First-principles data

Crystal & System & Theory & Remark & Result \\
\hline
gaseous HfBr3 & name: hafnium tribromide & ωB97X-D3(BJ) & - & Hirshfeld partial charge on hafnium 0.48 e; Hirshfeld charge on each Br atom -0.16 e; Hf Hirshfeld spin population 0.95; Hirshfeld spin population on each Br atom 0.02 \\
amorphous In-Ga oxide (In:Ga = 3:1) & Ga atom (bonded to 5 O; 3.79 Å from the defect) at an O vacancy (charge +2; the missing O was bonded to 2 In and 1 Ga; nearest metals In at 2.1 Å, Ga at 2.4 Å, In at 2.8 Å, In at 3.1 Å and In at 3.5 Å) & LAK on r²SCAN geometries & such values missed their lab check; a learned potential made the glass; includes a lasting rearrangement of the glass & ⁷¹Ga quadrupolar coupling constant C_Q 13.3 MHz \\